Computed values

[optB88-vdW//rev-vdW-DF2] the reaction AlH2(Me-amd)* → AlH2* + Me-amd* on Cu(111), Me-amd: N,N'-dimethylacetamidinate (remark: this method puts whole depositions too far uphill): reaction energy at infinite separation of the adsorbed species = 0.63 eV
[RPBE//r²SCAN+rVV10] β-Si3N4(0001) with 6.0 NH2 and 6.0 NH per nm², reaction N-SiH2(NEt2)* + NH2 → N-SiH2(NH2)* + NEt2 (ligand's substitution by a radical; following N-H* + SiH2(NEt2)2 → N-SiH2(NEt2)* + HNEt2; the grafted Si is bonded to one NH of the surface), 1.50 nm² cell (remark: not checked against measurements): ΔE_rxn from the separated reactants to the separated products = -1.09 eV, pre-desorption reaction energy, from separated reactants to adsorbed products = -0.63 eV, energy needed to release the adsorbed product into the gas phase = -0.46 eV
[RPBE//rev-vdW-DF2] the reaction cyclo[CCHCHCHCHCH]* → cyclo[CCCHCHCHCH]* + H* on Rh(100) (remark: not checked against measurements): reaction energy at infinite separation of the adsorbed species = -0.18 eV
[optB88-vdW//rev-vdW-DF2] reaction HI* → H* + I* on Si-terminated TaSi2(10-12) precovered with 6.5 I per nm², slab cell with a surface area of 1.53 nm² (remark: not checked against measurements; the surface itself rearranges; an adsorbed state may be short-lived; the search may have missed a lower arrangement of the layer): reaction energy at infinite separation of the adsorbed species = 0.13 eV
[HSE06-D3(BJ)//r²SCAN+rVV10 with a ωB97M-V cluster correction] Ge(100)-(2×1):H with one H per dimer atom, etch step (*Ge)2(*GeH)Ge(NH2) + HCl(g) → (*Ge)2GeCl(NH2) + *GeH2 (HCl breaking the Ge-Ge dimer bond), A_cell = 1.28 nm² (remark: not checked against measurements): product energy relative to the separated reactants = -0.78 eV
[RPBE//r²SCAN+rVV10] unterminated a-Al2O3 slab, etch step *AlCl + HCl(g) → *AlCl-Cl + H (on 1 Cl) (HCl splitting its H-Cl bond; once the site has reacted with 1 HCl), one Al whose initial neighbour distances are O 1.71, O 1.79, O 1.82, Cl 2.11 Å, in a 1.11 nm² cell (remark: not checked against measurements; one patch of a glass that a learned potential made; other bonds change too; the product isn't quite the equation's): product energy relative to the separated reactants = -0.11 eV
[rev-vdW-DF2] loss of one H atom from adsorbed CH3OH to the Mo(321) surface, leaving CH2OH* and H*, at a C6H6 precoverage of 1.2 per nm², slab cell with a surface area of 1.67 nm² (remark: not checked against measurements): reaction energy at infinite separation of the adsorbed species = -0.62 eV
[rev-vdW-DF2] TiF4_ads + Si_ads → TiF3_ads + SiF_ads on (Si,Ti)-terminated Ti5Si3(0001) (remark: this method puts whole depositions too far uphill; the program warned about an electronic state): reaction energy at infinite separation of the adsorbed species = 0.00 eV
[RPBE//rev-vdW-DF2] reaction Mo((CH3)3CN)2(N(CH3)2)2* → Mo((CH3)3CN)(N(CH3)2)2* + (CH3)3CN* on Si-terminated Mo5Si3(110) (remark: this method puts whole depositions too far uphill): reaction energy at infinite separation of the adsorbed species = -0.39 eV
[r²SCAN+rVV10//rev-vdW-DF2] MeCpH-forming step cyclo[C(CH3)CH2CH2CHCH]* → MeCpH* + H* on Ir (100), MeCpH: 1-methylcyclopentadiene (remark: not checked against measurements): reaction energy at infinite separation of the adsorbed species = -0.97 eV
[r²SCAN on r²SCAN+rVV10 geometries] a-Ta2O5, reaction Ta-O + H2S → Ta-SH + H-O of one molecule with one Ta-O bond, at a typical Ta–O–Ta linkage of 141°, breaking bond 1.9 Å, target Ta bonded to 6 O, leaving O to 2 Ta (remark: the same calculation in r2SCAN+rVV10 missed its lab check on reaction energies; a learned potential made the glass; other bonds change too; the search is unsure in glasses with a metal; the attacked bond doesn't fully break): energy of reaction from the separated gas molecule and glass, negative when energetically favored = 2.05 eV
[optB88-vdW//rev-vdW-DF2] the reaction Cu(dmap)* → Cu(CH3N(CH3)CH2C(CH3)O)* + H* on Al/Cu-terminated θ-CuAl2(101), dmap: 1-dimethylamino-2-propoxide (remark: this method puts whole depositions too far uphill): reaction energy at infinite separation of the adsorbed species = 0.78 eV
[r²SCAN+rVV10//rev-vdW-DF2] the reaction N2H4* → NH2NH* + H* on Ru(0001) precovered with 5.9 CH3 per nm², 1.02 nm² cell (remark: not checked against measurements): reaction energy at infinite separation of the adsorbed species = -0.55 eV
[r²SCAN+rVV10//rev-vdW-DF2] the reaction SiH2Cl2* → SiH2Cl* + Cl* on Si-terminated MnP-type RhSi(011) (axes b < a < c) precovered with 8.8 Cl per nm², 1.58 nm² cell (remark: not checked against measurements; the layer rearranges into a higher form than its reference, and a lower one may exist; an adsorbed state may be short-lived): reaction energy at infinite separation of the adsorbed species = -0.08 eV
[rev-vdW-DF2//r²SCAN+rVV10] amorphous SiO2 with a surface F coverage of 4.1 nm⁻², etch step (*O)SiF3 + *Si-F → *O-*Si + SiF4(g) (SiF4 leaving, with a neighbour's F; once the site has reacted with 2 HF), Si center with bond distances of 1.56, 1.57 and 1.57 Å to F and 1.60 Å to O before reaction, 1.60 Å bond cleaved, 1.45 nm² simulation cell (remark: not checked against measurements; one patch of a glass that a learned potential made; one site of one small amorphous model; the surface is metastable, as it has a lower form): ΔE_rxn to the adsorbed (pre-desorption) products = 1.93 eV
[r²SCAN+rVV10//rev-vdW-DF2] cyclo[C(CC)CCCHCH]* → CHCHC(CC)CC* on the Al/Ru-terminated (110) surface of RuAl (remark: not checked against measurements; the slab's lower magnetic state isn't used): reaction energy at infinite separation of the adsorbed species = 0.79 eV
[r²SCAN+rVV10//rev-vdW-DF2] reaction HfHCp(NH)* → HfH(NH)* + (Cp)* on Hf/N-terminated HfN(100) (remark: this method puts whole depositions too far uphill): reaction energy at infinite separation of the adsorbed species = 0.94 eV
[r²SCAN+rVV10//rev-vdW-DF2] the reaction cyclo[CH2CH2CHCHCH2CHCHCH]* → cyclo[CCHCH2CH2CHCHCH2CH]* + H* on Pt(111) (remark: not checked against measurements): reaction energy at infinite separation of the adsorbed species = -0.06 eV
[rev-vdW-DF2] *CH3CH2O → *CH3CHO + *H over Ni(111) (remark: not checked against measurements): reaction energy at infinite separation of the adsorbed species = 0.22 eV
[r²SCAN+rVV10] clean tungsten (110) surface, reaction Me* → CH2* + H* (ligand's decomposition on a metal; following CH4 → Me* + H), in-plane supercell area 1.13 nm² (remark: not checked against measurements): energy change of the reaction = -0.37 eV, E_rxn to the product, at the best site located = -0.52 eV
[r²SCAN+rVV10//rev-vdW-DF2] Ta(CH3O)5(NH)* → Ta(CH3O)4(NH)* + CH3O* on the N-terminated ε-TaN(10-11) surface (remark: this method puts whole depositions too far uphill): reaction energy at infinite separation of the adsorbed species = -1.38 eV
[r²SCAN+rVV10] bare Co(0001), reaction Cu(acac)2 → Cu(acac)* + acac* (dissociative adsorption), 0.84 nm² cell (remark: not checked against measurements): reaction energy from separated reactants to product = -2.92 eV, ΔE_rxn from the separated reactants to the product, at the most favourable site found = -3.37 eV
[rev-vdW-DF2 on r²SCAN+rVV10 geometries] a-InGaZnO4, reaction In-O + NH3 → In-NH2 + H-O of one molecule with one In-O bond, for one 2.14 Å In–O linkage taken as typical, its attacked In having 6 bonds to O and its outgoing O having 1 to Ga and 2 to In, at 120° and 131° to the linkage (remark: the same calculation in r2SCAN+rVV10 missed its lab check on reaction energies; a learned potential made the glass; other bonds change too; the search is unsure in glasses with a metal): energy of reaction from the separated gas molecule and glass, negative when energetically favored = 1.65 eV
[r²SCAN+rVV10//rev-vdW-DF2] elementary step cyclo[CH(CH3)CH2CH2CH2CH2]* → cyclo[C(CH3)CH2CH2CH2CH2]* + H* on ZrSi2(021) with Si termination (lattice setting c < a < b) (remark: not checked against measurements): reaction energy at infinite separation of the adsorbed species = -0.64 eV